Calculated properties

crystal, system, method, remark, "log10 of the surface reaction rate constant relative to the adsorbed state, k in s⁻¹, T = 250 °C"
amorphous SiO2 surface with an OH density of 4.1 nm⁻², "reaction O-[C3H9Si]* + HfCp(OMe)3 → O-Hf(C5H5)(OMe)2* + [C3H9Si]OMe (HfCp(OMe)3 = (cyclopentadienyl)trimethoxohafnium) at a full inhibitor layer of (dimethylamino)trimethylsilane (bound by SiMe3(NMe2) + H* → SiC3H9* + C2H7N; 2.8 per nm²), less one molecule per cell,, 1.45 nm² cell, gas at 10 Pa", transition-state theory on ωB97M-V//r2SCAN+rVV10, not checked against measurements; an unconfirmed saddle; one patch of a glass that a learned potential made; the slab has a lower form; with estimated vibrations, -5.5
amorphous HfO2 surface with an OH density of 6.7 nm⁻², "reaction O-[C3H9Si]* + HfCp2Me2 → O-Hf(C5H5)2Me* + [C3H9Si]Me (HfCp2Me2 = bis(cyclopentadienyl)dimethylhafnium) at a full inhibitor layer of (dimethylamino)trimethylsilane (bound by SiMe3(NMe2) + H* → SiC3H9* + C2H7N; 2.5 per nm²), less one molecule per cell,, 1.19 nm² cell, gas at 10 Pa", transition-state theory on rev-vdW-DF2//r2SCAN+rVV10, not checked against measurements; a higher saddle may lie on the way; an unconfirmed saddle; one patch of a glass that a learned potential made; with estimated vibrations, -20.5